DFT results

Crystal, Functional, Remark, Rate constant k(25 °C) per path for descent of the step by hopping [s⁻¹], Rate constant k(100 °C) per path for descent of the step by hopping [s⁻¹], Rate constant k(250 °C) per path for descent of the step by hopping [s⁻¹], Rate constant k(400 °C) per path for descent of the step by hopping [s⁻¹]
Sb monomer at a close-packed step on Ir(100), transition-state theory on r2SCAN+rVV10, this method missed its lab check on barriers, 4.1e-11, 1.6e-06, 0.26, 200